crystal  symmetry  method  remark  result
La4Pt3Sn  Pmm2  DFT (r2SCAN)  -  elastic constant (C44) 28.6 GPa; elastic constant (C55) 13.3 GPa; elastic constant (C66) 34.1 GPa
Fe2 Ga1 Mn1  Immm, #71  DFT (r2SCAN)  -  elastic constant (C11) 133 GPa; elastic constant (C12) 145 GPa; elastic constant (C13) 81.9 GPa; elastic constant (C22) 263 GPa; elastic constant (C23) 46.7 GPa; elastic constant (C33) 221 GPa
Au1 La1 Sn1 Sr1  F-43m, #216  DFT (r2SCAN)  -  elastic constant (C11) 89.7 GPa; elastic constant (C12) 31.0 GPa; elastic constant (C44) 22.2 GPa
HoAu  Cmcm  DFT (r2SCAN)  -  elastic constant (C11) 115 GPa; elastic constant (C12) 68.6 GPa; elastic constant (C13) 73.8 GPa; elastic constant (C22) 150 GPa; elastic constant (C23) 87.5 GPa; elastic constant (C33) 136 GPa
TiNiRuRh  Pmmm  DFT (r2SCAN)  -  elastic constant (C44) 160 GPa; elastic constant (C55) 162 GPa; elastic constant (C66) 167 GPa
Mg5 Sc1 Y4  P4/mmm, #123  DFT (r2SCAN)  -  elastic constant (C11) 62.5 GPa; elastic constant (C12) 35.4 GPa; elastic constant (C13) 38.7 GPa; elastic constant (C33) 60.5 GPa; elastic constant (C44) 47.8 GPa; elastic constant (C66) 45.1 GPa
Ag5 O6 Te1  C2/m, #12  DFT (r2SCAN)  elastically unstable  elastic constant (C44) -8.7 GPa; elastic constant (C55) 18.0 GPa; elastic constant (C66) -5.4 GPa; elastic constant (C15) 11.2 GPa; elastic constant (C25) 1.7 GPa; elastic constant (C35) 12.1 GPa
Fe1 N2 Sr2  C2/m, #12  DFT (r2SCAN)  -  elastic constant (C46) -3.3 GPa
Ir1 Rh3 Sn4 Sr2  P-4m2, #115  DFT (r2SCAN)  -  elastic constant (C11) 142 GPa; elastic constant (C12) 75.6 GPa; elastic constant (C13) 88.4 GPa; elastic constant (C33) 137 GPa; elastic constant (C44) 34.3 GPa; elastic constant (C66) 38.1 GPa
Mn2 Pd3 Sn1  C2/m, #12  DFT (r2SCAN)  -  elastic constant (C11) 226 GPa; elastic constant (C12) 114 GPa; elastic constant (C13) 93.7 GPa; elastic constant (C22) 199 GPa; elastic constant (C23) 96.9 GPa; elastic constant (C33) 218 GPa
Mn1 Mo1 O6 Sr2  I4/m, #87  r2SCAN+U  -  elastic constant (C11) 277 GPa; elastic constant (C12) 96.1 GPa; elastic constant (C13) 105 GPa; elastic constant (C33) 233 GPa; elastic constant (C44) 54.6 GPa; elastic constant (C66) 89.8 GPa
Al3 In2 La3 Rh1  P-62m, #189  DFT (r2SCAN)  -  elastic constant (C11) 91.4 GPa; elastic constant (C12) 48.9 GPa; elastic constant (C13) 49.3 GPa; elastic constant (C33) 120 GPa; elastic constant (C44) 58.5 GPa
Mo1 Si1 Ti1  Pnma, #62  DFT (r2SCAN)  -  elastic constant (C44) 117 GPa; elastic constant (C55) 105 GPa; elastic constant (C66) 136 GPa
As1 Cu1 O4  C2/m, #12  r2SCAN+rVV10  -  elastic constant (C44) 105 GPa; elastic constant (C55) 51.8 GPa; elastic constant (C66) 62.8 GPa; elastic constant (C15) -38.0 GPa; elastic constant (C25) -33.1 GPa; elastic constant (C35) -32.8 GPa
MgRhAu2  P4/mmm  DFT (r2SCAN)  -  elastic constant (C11) 196 GPa; elastic constant (C12) 121 GPa; elastic constant (C13) 130 GPa; elastic constant (C33) 193 GPa; elastic constant (C44) 85.8 GPa; elastic constant (C66) 56.5 GPa
Pd2CuGe  Cmcm  DFT (r2SCAN)  -  elastic constant (C44) 40.1 GPa; elastic constant (C55) 51.0 GPa; elastic constant (C66) 35.4 GPa
Ca2 S4 Sc1 Y1  P2/m, #10  DFT (r2SCAN)  -  elastic constant (C44) 68.5 GPa; elastic constant (C55) 68.3 GPa; elastic constant (C66) 55.1 GPa; elastic constant (C15) -21.0 GPa; elastic constant (C25) 20.8 GPa; elastic constant (C35) 0.2 GPa
Hf6CuAs2  P-62m  DFT (r2SCAN)  -  elastic constant (C11) 246 GPa; elastic constant (C12) 87.7 GPa; elastic constant (C13) 104 GPa; elastic constant (C33) 193 GPa; elastic constant (C44) 97.3 GPa
Al1 Ni1 Si1  F-43m, #216  DFT (r2SCAN)  -  elastic constant (C11) 230 GPa; elastic constant (C12) 116 GPa; elastic constant (C44) 79.2 GPa
La1 Sb1 Te1 Y1  R3m, #160  r2SCAN+rVV10  -  elastic constant (C11) 107 GPa; elastic constant (C12) 32.1 GPa; elastic constant (C13) 48.5 GPa; elastic constant (C33) 88.0 GPa; elastic constant (C44) 53.1 GPa; elastic constant (C14) 23.0 GPa
Au4 Cu2 Sr3  C2/m, #12  DFT (r2SCAN)  -  elastic constant (C44) 23.1 GPa; elastic constant (C55) 23.4 GPa; elastic constant (C66) 23.4 GPa; elastic constant (C15) -11.6 GPa; elastic constant (C25) -14.9 GPa; elastic constant (C35) -11.6 GPa
Au3 In2 Zn2  C2/m, #12  DFT (r2SCAN)  elastically unstable  elastic constant (C44) 14.4 GPa; elastic constant (C55) 17.9 GPa; elastic constant (C66) 12.5 GPa; elastic constant (C15) -9.7 GPa; elastic constant (C25) -6.5 GPa; elastic constant (C35) -15.4 GPa
Er2Mo3O10(SeO3)2·H2O  P21/m, #11  DFT (r2SCAN)  -  elastic constant (C44) 30.9 GPa; elastic constant (C55) 39.9 GPa; elastic constant (C66) 29.1 GPa; elastic constant (C15) 3.9 GPa; elastic constant (C25) 2.5 GPa; elastic constant (C35) -2.7 GPa
Mn1 Ni1 O7 P2  C2, #5  r2SCAN+U  -  elastic constant (C44) 85.2 GPa; elastic constant (C55) 72.4 GPa; elastic constant (C66) 29.9 GPa; elastic constant (C15) 6.5 GPa; elastic constant (C25) 24.8 GPa; elastic constant (C35) 16.2 GPa